Calculated properties

crystal & functional & remark & result \\
\hline
Pd$_{2}$Si in contact with CdS(0001) & r2SCAN & - & specific interface energy γ$_{i}$ 1.02 J/m2 \\
C15 YRh$_{2}$(100)/perovskite CaSnO$_{3}$(100) interface & r²SCAN+rVV10 & - & shortest film–substrate distance 2.12 Å; potential step due to the interface dipole -1.49 eV \\
WC-type MoP(10-11)/1T'-MoTe$_{2}$(001) interface & r²SCAN+rVV10 & - & work of separation per unit area 1.20 J/m2; shortest film–substrate distance 2.64 Å; contact potential difference Φ(MoP) − Φ(MoTe$_{2}$) -0.52 eV \\
cubic BP(110)/cubic FeSi(110) interface & r²SCAN+rVV10 & - & work of separation per unit area 2.92 J/m2; shortest film–substrate distance 1.96 Å; potential step due to the interface dipole -0.14 eV \\
Pm-3m BaSnO3(100) on R-3m Al4C3(0001) & r²SCAN+rVV10 with HSE06 band edges & - & valence band discontinuity ΔE$_{v}$ (positive if higher in BaSnO$_{3}$) -2.70 eV; conduction band discontinuity ΔE$_{c}$ (positive if higher in BaSnO$_{3}$) -2.26 eV \\
AlAsSb (25% Sb)/InGaAs (62.5% In) heterostructure, coherently strained to (001)-oriented In$_{0.625}$Ga$_{0.375}$As & HSE06 with spin–orbit coupling & - & conduction band discontinuity ΔE$_{c}$ (positive if higher in In$_{0.625}$Ga$_{0.375}$As) -0.793 eV; valence band discontinuity ΔE$_{v}$ (positive if higher in AlAs$_{0.75}$Sb$_{0.25}$) -0.135 eV; calculated bandgap of AlAs$_{0.75}$Sb$_{0.25}$ 1.448 eV; calculated bandgap of In$_{0.625}$Ga$_{0.375}$As 0.520 eV \\
Fm-3m NiO(100) on P3121 Te(10-10) & r²SCAN+rVV10 with HSE06 band edges & - & valence band discontinuity ΔE$_{v}$ (positive if higher in NiO) -1.32 eV; conduction band discontinuity ΔE$_{c}$ (positive if higher in NiO) 2.90 eV \\
orthorhombic TiGe$_{2}$(001)/β-Zr$_{2}$N$_{2}$S(0001) interface & r²SCAN+rVV10 & this method failed a lab check: work of separation & work of separation per unit area 1.42 J/m2 \\